Calculated properties

At the r²SCAN with HSE06 band edges level, Sc on Mg's site in rock-salt MgSe (Fm-3m) (remark: further charges may be stable) shows a unpaired electrons (charge +1) of 0.00 and a unpaired electrons (charge 0) of 1.

According to r²SCAN with HSE06 band edges, interstitial O in cubic BaSnO3 (Pm-3m) has a unpaired electrons (charge +1) of 1 and a unpaired electrons (charge 0) of 0.00.

At the r²SCAN+rVV10 with HSE06 band edges level, interstitial Li in AcCl3 (P63/m) (remark: further charges may be stable) shows a unpaired electrons (charge +1) of 0.00 and a unpaired electrons (charge 0) of 1.

According to r²SCAN with HSE06 band edges, a native Rh interstitial (Rh_i) in 3R-CuRhO2 has a unpaired electrons (charge 0) of 1.

At the r²SCAN with HSE06 band edges level, Zn vacancy in Zn3SeS2 (Cc) (site 4a at 0.02 0.24 0.5) shows a unpaired electrons (charge +2) of 0.00, a unpaired electrons (charge -1) of 1 and a unpaired electrons (charge -2) of 0.00.

According to r²SCAN with HSE06 band edges, Li on Be's site in MgBe2S3 (Cc) (site 4a at 0.5 0.24 0.99) (remark: further charges may be stable) has a unpaired electrons (charge 0) of 1 and a unpaired electrons (charge -1) of 0.00.

According to r²SCAN with HSE06 band edges, S on Sn's site in Ga4SnS7 (Pc) has a unpaired electrons (charge +2) of 0.00, a unpaired electrons (charge +1) of 1, a unpaired electrons (charge 0) of 0.00 and a unpaired electrons (charge -2) of 0.00.

According to r²SCAN with HSE06 band edges, interstitial Cu in As2O5 (P41212) (remark: further charges may be stable) has a unpaired electrons (charge +2) of 1 and a unpaired electrons (charge +1) of 0.00.

According to r²SCAN with HSE06 band edges, Ti vacancy in brookite TiO2 (Pbca) has a unpaired electrons (charge +4) of 2, a unpaired electrons (charge +3) of 1, a unpaired electrons (charge +1) of 1, a unpaired electrons (charge -1) of 1, a unpaired electrons (charge -2) of 0.00 and a unpaired electrons (charge -4) of 0.00.

At the r²SCAN with HSE06 band edges level, Pb on Bi's site in Bi2Si2O7 (C2/m) shows a unpaired electrons (charge +1) of 0.00, a unpaired electrons (charge 0) of 1 and a unpaired electrons (charge -1) of 0.00.

At the r²SCAN+rVV10 with HSE06 band edges level, a native Mo interstitial (Mo_i) in HfMo2O8 (No. 163) shows a unpaired electrons (charge +6) of 0.00, a unpaired electrons (charge +5) of 1, a unpaired electrons (charge +4) of 2, a unpaired electrons (charge +3) of 3, a unpaired electrons (charge +2) of 2 and a unpaired electrons (charge +1) of 1.

At the r²SCAN+rVV10 with HSE06 band edges level, a Zr-on-Sc substitution (Zr_Sc) in ScOCl (No. 59) shows a unpaired electrons (charge +1) of 0.00, a unpaired electrons (charge 0) of 1, a unpaired electrons (charge -1) of 2 and a unpaired electrons (charge -2) of 1.

According to r²SCAN with HSE06 band edges, a N-on-S substitution (N_S) in Th2S5 (No. 60) (Wyckoff position 8d at (0.1, 0.4, 0.15)) (remark: further charges may be stable) has a unpaired electrons (charge 0) of 1 and a unpaired electrons (charge -1) of 0.00.

According to r²SCAN+rVV10 with HSE06 band edges, a Sn-on-Bi substitution (Sn_Bi) in BiIn2GaS6 (No. 11) has a unpaired electrons (charge +1) of 0.00, a unpaired electrons (charge 0) of 1 and a unpaired electrons (charge -1) of 0.00.

At the r²SCAN with HSE06 band edges level, a N-site vacancy (V_N) in LiBeN (No. 14) shows a unpaired electrons (charge +3) of 0.00, a unpaired electrons (charge +2) of 1, a unpaired electrons (charge +1) of 0.00, a unpaired electrons (charge 0) of 1 and a unpaired electrons (charge -1) of 0.00.

According to r²SCAN+rVV10 with HSE06 band edges, a Si-site vacancy (V_Si) in AgAlSiSe4 (No. 82) (remark: further charges may be stable) has a unpaired electrons (charge +2) of 0.00, a unpaired electrons (charge +1) of 1, a unpaired electrons (charge 0) of 0.00, a unpaired electrons (charge -1) of 1, a unpaired electrons (charge -2) of 2 and a unpaired electrons (charge -3) of 1.

At the r²SCAN with HSE06 band edges level, a native In interstitial (In_i) in In6WO12 (No. 148) (remark: further charges may be stable) shows a unpaired electrons (charge +3) of 0.00 and a unpaired electrons (charge +2) of 1.

According to r²SCAN+rVV10 with HSE06 band edges, a Cl-on-Se substitution (Cl_Se) in AsSe2 (No. 5) (crystallographic site 4c, frac. coords. [0.17, 0.79, 0.85]) has a unpaired electrons (charge +1) of 0.00, a unpaired electrons (charge 0) of 1 and a unpaired electrons (charge -1) of 0.00.

According to r²SCAN with HSE06 band edges, an O-site vacancy (V_O) in CaY2O4 (No. 63) (crystallographic site 4c, frac. coords. [0, 0.47, 0.25]) (remark: further charges may be stable) has a unpaired electrons (charge +2) of 0.00, a unpaired electrons (charge +1) of 1 and a unpaired electrons (charge 0) of 0.00.

According to r²SCAN with HSE06 band edges, a Mg-on-Sc substitution (Mg_Sc) in YSc3O6 (No. 11) (Wyckoff position 2e at (0.45, 0.25, 0.33)) has a unpaired electrons (charge +1) of 0.00, a unpaired electrons (charge 0) of 1 and a unpaired electrons (charge -1) of 0.00.

According to r²SCAN with HSE06 band edges, a S-on-Cl substitution (S_Cl) in BaSbO2Cl (No. 63) has a unpaired electrons (charge +1) of 0.00, a unpaired electrons (charge 0) of 1 and a unpaired electrons (charge -1) of 0.00.

According to r²SCAN with HSE06 band edges, Pb on Bi's site in BiCuPdSe3 (P212121) has a unpaired electrons (charge 0) of 1 and a unpaired electrons (charge -1) of 0.00.

At the r²SCAN with HSE06 band edges level, an Al-on-Sn substitution (Al_Sn) in SrSnO3 (No. 63) (remark: further charges may be stable) shows a unpaired electrons (charge +2) of 1, a unpaired electrons (charge 0) of 1 and a unpaired electrons (charge -1) of 0.00.

At the r²SCAN with HSE06 band edges level, N on the O site (N_O) in Hf2ON2 (No. 1) (Wyckoff position 1a (0.24, 0.78, 0.74)) (remark: further charges may be stable) shows a unpaired electrons (charge 0) of 1 and a unpaired electrons (charge -1) of 0.00.